| compound | space group | system | theory | remark | result |
|---|---|---|---|---|---|
| Li2PdO2 | Immm | oxygen-site fluorine (F_O), site fraction 1/18 | DFT-PBE | - | unit cell dimension a 3.029 angstrom; cell length b 3.789 angstrom; c 9.353 angstrom; average bond length at the dopant site (6 nearest neighbors) 2.103 angstrom; relative change in volume per atom 1.018 % |
| HfZrTiN3 | Imm2 | neutral vacancy on the hafnium sublattice (V_Hf), supercell of 30 atoms | DFT (r2SCAN) | - | average outward movement of the atoms coordinating the defect site 0.102 angstrom; maximum change in position of a host atom 0.182 angstrom |
| InGaS2 | P63mc | sheet, 1 layer | optB88-vdW | doubtful | conduction band minimum below the vacuum level 4.51 eV |
| TaNbN2 | Amm2 | (100) surface, 4.4 Å film | SCAN | doubtful: it includes the strain energy of another functional's geometry | E_surf 3.31 J/m² |
| MoSeTe | Cm | neutral vacancy on the tellurium sublattice (V_Te) (site 1 of 4), 24-atom cell, chemical potentials of the pure elements | r2SCAN+rVV10 | - | energy of formation 2.39 eV |
| Hf2Ti2CN3 | R-3m | neutral vacancy on the nitrogen sublattice (V_N) (next to 3 Hf and 3 Ti), 32-atom cell, chemical potentials of the pure elements | MACE-MPA-0 (machine-learned potential) | - | energy of formation 3.30 eV |
| Hf3TiC2N2 | P4mm | nitrogen-site fluorine (F_N) (next to 2 Hf and 4 Ti), site fraction 1/8 | r2SCAN+SOC | - | mean density of states in a window of roughly ±0.4 eV centred on EF 0.249 states/eV per atom |
| fcc CrH2 | - | chromium-site zirconium (Zr_Cr), site fraction 1/8 | PET-OMat-S (machine-learned potential) | not the ground state | substitutional energy -1.58 eV |
| BiPd | P63/mmc | (10-10) facet, thickness t = 7.4 Å | DFT-PBE | - | electron work function 4.31 eV |
| LaYAl2O6 | R32 | - | MACE-MPA-0 (machine-learned potential) | doubtful: the cell and its end members may not have kept one structure | excess enthalpy over a mechanical mixture of R-3c YAlO3 and R-3c LaAlO3 8.203 meV per atom |
| MnFe | - | (101)-oriented film, film thickness ~8 Å, {111}-oriented with respect to the parent cubic axes, Co in place of the outermost Mn | DFT-PBE | doubtful | theoretical Eg 0.00 eV |
| Zn2Ga3AlO8 | R-3m | neutral Al-on-Zn antisite, 28-atom cell, from the pure elements | DFT-PBEsol | - | energy of formation -1.09 eV |